DFT results

Crystal	Space group	Case	expt.	Method	Result
tetragonal MgRhSi	P4/nmm	-	-	r²SCAN	D_calc 5.28 g/cm^3; E_hull (compound itself excluded from the hull) 79 meV atom⁻¹; atomization energy per atom 4.61 eV per atom; DOS at EF 0.41 per eV per atom
tetragonal Cs4Co3O8	P-4	-	-	r2SCAN+U	D_calc 4.64 g/cm^3; E_hull (compound itself excluded from the hull) 158 meV atom⁻¹
monoclinic MnHAsO3	P2_1	-	-	r2SCAN+U	D_calc 3.60 g/cm^3; E_hull (compound itself excluded from the hull) 33 meV atom⁻¹
tetragonal Mo4TcGeB2	I4/mcm	-	-	r²SCAN	D_calc 9.44 g/cm^3; atomization energy per atom 5.92 eV per atom; DOS at EF 0.698 per eV per atom
orthorhombic Ca2MnO3	Fddd	-	-	r²SCAN	D_calc 3.98 g/cm^3; E_hull (compound itself excluded from the hull) 39 meV atom⁻¹; atomization energy per atom 5.39 eV per atom
hexagonal PbThF6	P-6	-	-	r2SCAN+rVV10	D_calc 6.96 g/cm^3; atomization energy per atom 5.61 eV per atom
LaSn	Pm-3m	-	-	PBE	D_calc 6.84 g/cm^3; E_hull (compound itself excluded from the hull) 162 meV atom⁻¹; atomization energy per atom 4.35 eV per atom; DOS at EF 1.55 per eV per atom
monoclinic (H2OCl)(SO3Cl)	Cm	-	-	r2SCAN+D4	D_calc 2.15 g/cm^3; E_hull (compound itself excluded from the hull) 139 meV atom⁻¹
rhombohedral Sn3As2	R-3m	-	-	r²SCAN	D_calc 6.53 g/cm^3; E_hull (compound itself excluded from the hull) 36 meV atom⁻¹; atomization energy per atom 3.13 eV per atom; DOS at EF 0.275 per eV per atom
Cs4SrSb2	I-42d	-	-	PBE	D_calc 3.36 g/cm^3; E_hull (compound itself excluded from the hull) 58 meV atom⁻¹; atomization energy per atom 1.91 eV per atom; DOS at EF 0.10 per eV per atom
monoclinic cuprous iodide	Pm	-	CuI (marshite, F-43m): density = 5.63 g/cm³	vdW-DF-cx	D_calc 6.01 g/cm^3; E_hull (compound itself excluded from the hull) 58 meV atom⁻¹
monoclinic Sc2Zr2NiC5	Cm	-	-	r²SCAN	D_calc 5.33 g/cm^3; atomization energy per atom 6.84 eV per atom; DOS at EF 0.24 per eV per atom
andreyivanovite (CrFeP)	Pnma	no spin	-	r²SCAN	D_calc 7.17 g/cm^3; atomization energy per atom 4.12 eV per atom; DOS at EF 1.26 per eV per atom
Ba2UTiO6	I4/mmm	-	-	r2SCAN+U	D_calc 7.26 g/cm^3; E_hull (compound itself excluded from the hull) 1 meV atom⁻¹
tetragonal Sr3FeRuO7	I4mm	-	-	r²SCAN	D_calc 5.67 g/cm^3; E_hull (compound itself excluded from the hull) 31 meV atom⁻¹; atomization energy per atom 5.35 eV per atom; DOS at EF 0.18 per eV per atom
Nb5Se2	I4/mmm	-	-	r2SCAN+rVV10	D_calc 7.83 g/cm^3; E_hull (compound itself excluded from the hull) 14 meV atom⁻¹; atomization energy per atom 6.14 eV per atom; DOS at EF 0.62 per eV per atom
monoclinic Li3CoFeO5	C2	-	-	r2SCAN+U	D_calc 4.33 g/cm^3; E_hull (compound itself excluded from the hull) 25 meV atom⁻¹
CsAuF4	Immm	-	-	r2SCAN+rVV10	D_calc 6.25 g/cm^3; E_hull (compound itself excluded from the hull) -116 meV atom⁻¹; atomization energy per atom 3.35 eV per atom
tetragonal MnSnWO6	P4_2nm	-	-	r2SCAN+U	D_calc 7.10 g/cm^3; E_hull (compound itself excluded from the hull) 82 meV atom⁻¹
monoclinic Na4EuSi2S6	C2/m	-	Na4EuSi2S6 (monoclinic): density = 2.823 g/cm³ (single crystal, X-ray density)	PBE	D_calc 2.76 g/cm^3; E_hull (compound itself excluded from the hull) -4 meV atom⁻¹; atomization energy per atom 3.79 eV per atom
BaAl2Ge4	I4/mmm	-	-	r²SCAN	D_calc 4.60 g/cm^3; E_hull (compound itself excluded from the hull) 89 meV atom⁻¹; atomization energy per atom 3.80 eV per atom; DOS at EF 0.19 per eV per atom
2H-lanthanum(II) bromide	-	-	-	r2SCAN+rVV10	D_calc 4.91 g/cm^3; E_hull (compound itself excluded from the hull) 19 meV atom⁻¹; atomization energy per atom 4.46 eV per atom
orthorhombic CsZnBS3	Ama2	-	-	r²SCAN	D_calc 3.44 g/cm^3; E_hull (compound itself excluded from the hull) 84 meV atom⁻¹; atomization energy per atom 3.79 eV per atom
cubic sodium tetraselenoantimonate	-	-	-	r²SCAN	D_calc 3.99 g/cm^3; E_hull (compound itself excluded from the hull) -5 meV atom⁻¹; atomization energy per atom 2.87 eV per atom